Relaxed structures from a DFT study of the aqueous oxidation of the Ge-Ge bond of GeH3-GeH3 (a cluster model of germanium) by H2O2 with HCl; 3 further explicit waters, its parts already together, one-step oxidation

They can include metastable forms and fragments. Learned potentials proposed many of the starting structures.

The reactants' complex (1 Cl, 2 Ge, 15 H and 5 O atoms, singlet), relaxed in B3LYP-D4 in a continuum of water:
23
pbc="F F F"
Ge 0.886 -2.31 0.213
Ge 0.486 -1.323 2.403
O -1.334 2.932 -0.093
O -0.717 1.975 0.789
Cl -1.885 1.223 -2.644
O -2.41 0.019 0.254
O 1.088 0.489 -2.448
O 1.57 1.412 -0.196
H -0.182 -1.855 -0.801
H 2.27 -1.895 -0.327
H 0.843 -3.85 0.302
H 1.333 -2.04 3.475
H 0.862 0.171 2.415
H -1 -1.453 2.795
H -1.424 2.441 -0.956
H -1.34 1.182 0.754
H 0.119 0.675 -2.579
H -2.361 0.202 -0.712
H -2.007 -0.858 0.359
H 1.163 -0.48 -2.437
H 1.391 0.98 -1.161
H 1.997 0.741 0.368
H 0.652 1.621 0.227

The products' complex (1 Cl, 2 Ge, 15 H and 5 O atoms, singlet), relaxed in B3LYP-D4 in a continuum of water:
23
pbc="F F F"
Ge -2.819 0.263 -1.062
Ge -0.59 -2.112 -0.788
O 2.85 0.181 -0.34
O -1.131 -0.356 -0.669
Cl 0.212 3.437 0.886
O 0.738 1.328 -1.136
O 1.936 -0.736 2.009
O -0.48 0.528 1.954
H -2.652 1.786 -1.052
H -3.741 -0.253 0.052
H -3.187 -0.304 -2.44
H -0.81 -2.719 0.604
H -1.469 -2.762 -1.866
H 0.889 -2.025 -1.178
H 2.583 -0.2 0.544
H -0.024 0.649 -0.987
H 1.062 -0.266 2.065
H 0.576 2.088 -0.478
H 1.62 0.855 -0.841
H 2.439 -0.436 2.781
H -0.282 1.469 1.745
H 3.066 -0.582 -0.898
H -0.787 0.167 1.094

The products' complex (1 Cl, 2 Ge, 15 H and 5 O atoms, singlet), relaxed in B3LYP-D4 in a continuum of water:
23
pbc="F F F"
Ge 2.581 0.575 1.223
Ge 1.464 -1.91 -0.576
O -0.2 1.378 -1.093
O 1.295 -0.251 0.201
Cl -3.108 -1.784 -0.034
O -1.087 -0.268 1.806
O -1.459 2.271 0.958
O -1.882 -0.117 -2.298
H 3.886 0.532 0.416
H 2.027 1.991 1.412
H 2.675 -0.218 2.534
H 2.963 -2.113 -0.84
H 0.63 -1.813 -1.857
H 0.898 -2.917 0.434
H -1.423 -0.727 -2.897
H -0.733 1.826 -0.338
H 0.442 0.735 -0.613
H -1.734 -0.779 1.26
H -2.288 -0.696 -1.596
H -0.245 -0.339 1.308
H -1.437 1.376 1.394
H -0.869 0.781 -1.608
H -2.396 2.466 0.805
